Calculated properties

Experimentally, AlYO3 (perovskite, Pnma) has a formation enthalpy of -1813.4 kJ/mol (298 K). AlYO3 (R32) was studied in GGA-PBEsol, where its E_form equals -3.18 eV/atom.
SnZrSe4 (C2/m) was studied in PET-OMAD-S (machine-learned potential) (remark: doubtful: it includes the strain energy of another functional's geometry), where its E_form equals -0.79 eV/atom.
Within r²SCAN, tetragonal FeZr2 is found to have an E_form of 0.04 eV/atom.
Within LDA+SOC, ordered W0.75Mo0.25SeTe0.75S0.25 (Pm) (remark: doubtful: it includes the strain energy of another functional's geometry) is found to have an E_form of -0.45 eV/atom.
ZrBaO2 (R3m) was studied in GGA-PBEsol (remark: doubtful: it includes the strain energy of another functional's geometry), where its E_form equals -2.35 eV/atom.
Measurements on SiC (cubic, beta, F-43m) find a formation enthalpy of -65.3 kJ/mol, or -0.338 eV/atom (298.15 K). Within PET-OMAD-S (machine-learned potential), 2H-SiC is found to have an E_form of -0.27 eV/atom.
Within rev-vdW-DF2, ordered Sn0.5Ge0.5S (Pmc2_1) is found to have an E_form of -0.49 eV/atom.
Within r²SCAN, a sheet of BiSbS3 (remark: doubtful: it includes the strain energy of another functional's geometry) is found to have an E_form of -0.32 eV/atom.
ordered Mg0.5Zn0.5O (P3m1) was studied in r²SCAN (remark: doubtful: it includes the strain energy of another functional's geometry), where its E_form equals -2.30 eV/atom.
Within PET-OMAD-S (machine-learned potential), Sn3Zr2Se10 (C2/m) (remark: doubtful: it includes the strain energy of another functional's geometry) is found to have an E_form of -0.70 eV/atom.
Within PET-OMat-S (machine-learned potential), antifluorite Ir2P is found to have an E_form of -0.41 eV/atom.
ordered NaTa0.5Nb0.5O3 (R3) was studied in PW91 (remark: doubtful: it includes the strain energy of another functional's geometry), where its E_form equals -2.63 eV/atom.
In5GaBAlP8 (Pm) was studied in r²SCAN (remark: doubtful: it includes the strain energy of another functional's geometry), where its E_form equals -0.31 eV/atom.
Sn3MgO4 (I4mm) was studied in r²SCAN (remark: doubtful: it includes the strain energy of another functional's geometry), where its E_form equals -1.66 eV/atom.
ordered Sn0.25Si0.25Ge0.5O2 (Pmmm) was studied in r²SCAN (remark: doubtful: it includes the strain energy of another functional's geometry), where its E_form equals -2.01 eV/atom.
Experimentally, CdO (cubic, Fm-3m) has a formation enthalpy of -60.86 kcal/mol (298 K). zinc-blende CdO was studied in GGA-PBEsol, where its E_form equals -1.00 eV/atom.
ordered Sn0.5Ge0.5S0.75Te0.25 (Pm) was studied in DFT-LDA, where its E_form equals -0.34 eV/atom.
In the lab, Li2Te (Fm-3m) shows a formation enthalpy of -85 kcal/mol, or -1.23 eV/atom (298 K). Within SevenNet-0 (machine-learned potential), antifluorite Li2Te is found to have an E_form of -1.03 eV/atom.
Si6Sn3Ge2C (P3) was studied in r²SCAN, where its E_form equals 0.21 eV/atom.
Experimentally, InS (Pnnm) has a formation enthalpy of -138.1 kJ/mol (298.15 K). Within GGA-PBE, InS (Pnnm) is found to have an E_form of -0.50 eV/atom.
In experiments on TaN (hexagonal), the formation enthalpy is -251 kJ/mol (298 K). TaN (P6_3/mmc) was studied in AM05 (remark: doubtful: it includes the strain energy of another functional's geometry), where its E_form equals -1.37 eV/atom.
Within PET-MAD-S 1.6 (machine-learned potential), Al12P10SbAs (Amm2) is found to have an E_form of -0.66 eV/atom.
Within GGA-PBEsol, a sheet of BiSb3Se6 is found to have an E_form of -0.27 eV/atom.
Within PBE+D3(BJ), a sheet of ordered Hf0.5Zr0.5S2 (P2_1/m) (1 layer) is found to have an E_form of -1.58 eV/atom.